Computed values

Task: estimate the HSE06 hybrid DFT result for the (010) surface of monoclinic intermetallic RuRh2Co2Al5 in Cm (thickness t = 4.1 Å) (remark: doubtful: it includes the strain energy of another functional's geometry).
Answer: surface energy 2.07 J/m2

In experiments on Mn3O4 (hausmannite, I41/amd), the ordered moment is 3.25 μB (for Mn, 4.7 K, octahedral B' site).
Q: What does HSE06 hybrid DFT give for tetragonal manganese oxide Mn3O4 in I41/a?
A: The calculated widest gap near the Fermi level is 2.712 eV, the calculated gap between filled and empty levels is 2.712 eV and the largest spin moment on one atom is 4.488 μB.

Q: What does rev-vdW-DF2 give for a W_Te center in trigonal InSiTe3 in P-31m (substitution level 1/18) (remark: doubtful: the moment doesn't fit the electron count, so bands are partly filled on this k-mesh)?
A: The net spin moment of the cell is 0.768 μB and the largest spin moment on one atom is 0.486 μB.

Task: estimate the HSE06 hybrid DFT result for monoclinic Cs2WO2F4 in C2/m.
Answer: calculated band gap 4.23 eV

Q: What does DFT-LDA give for the (110) surface of Fe3Ge in Fm-3m (8.0 Å film)?
A: The density of states within about 0.2 eV of the Fermi level is 1.050 states/eV per atom, the spin polarisation near the Fermi level is -35.60 % and the largest spin moment on one atom is 2.546 μB.

Task: estimate the DFT (PBEsol) result for a Fe_Co center (next to 9 Co and 3 Cu) in trigonal intermetallic Co4Ag5Cu3 in P3m1 (dopant: Fe, 8.33%).
Answer: density of states within about 0.4 eV of the Fermi level 0.695 states/eV per atom, spin polarisation near the Fermi level -54.16 %, net spin moment of the cell 21.62 μB and largest spin moment on one atom 2.777 μB

Q: What does HSE06 hybrid DFT give for rhombohedral intermetallic CoAuSn4 in R-3m (remark: doubtful: it includes the strain energy of another functional's geometry)?
A: The formation energy is 0.04 eV/atom.

Task: estimate the DFT (PBEsol) result for the (010) surface of orthorhombic plutonium cobalt carbide PuCoC2 in Amm2 (thickness t = 11.2 Å) (remark: doubtful).
Answer: net magnetic moment 1.21 μB/atom

Q: What does SOGGA give for a neutral Va_Mo center (site 1 of 2) in hexagonal ordered W0.2Mo0.8N in P-6m2 (40-atom supercell) (remark: doubtful: the cells may differ in a second way, such as a distortion that only some of them made, so their differences needn't come from the stated change)?
A: The density of states within about 0.4 eV of the Fermi level is 0.452 states/eV per atom.

Task: estimate the HSE06 hybrid DFT result for Co substituting for Rh (5-fold site) in La2Rh3ZnSi4 in P-4m2 (1 in 12).
Answer: substitution energy 1.51 eV

Q: What does r2SCAN meta-GGA give for a neutral Va_Si center (site 1 of 2) in monoclinic Mo2Si3C5 in Cm (30-atom supercell)?
A: The density of states within about 0.4 eV of the Fermi level is 0.361 states/eV per atom.

Task: estimate the r2SCAN meta-GGA result for a W_Zn center in ilmenite-type ZnGeO3 in R-3 (substitution level 1/8).
Answer: lattice constant a 5.005 Å, lattice constant c 14.04 Å, mean distance from the doped site to its 3 nearest neighbours 2.102 Å and change in volume per atom 2.961 %

Q: What does DFT (PBEsol) give for Ga2PSb in C2/m?
A: The density of states within about 0.4 eV of the Fermi level is 0.393 states/eV per atom.

Q: What does r²SCAN+rVV10 give for the (110) surface of K2NiO2 in I4/mmm (5.5 Å film)?
A: The ionization energy is 4.27 eV.

Q: What does vdW-DF-C09 give for a neutral Va_Ba center (site 2 of 3) in rhombohedral barium manganese cobalt oxide Ba3Mn2CoO9 in R3m (supercell size: 30 atoms, reference: pure elements) (remark: doubtful: it includes the strain energy of another functional's geometry)?
A: The formation energy is 8.73 eV.

Task: estimate the r2SCAN meta-GGA result for the (110) surface of Heusler TiPd2Sn in Fm-3m (6.8 Å film).
Answer: work function 4.44 eV